GeP in No. 166; r2SCAN+D3(BJ); bulk modulus 42 GPa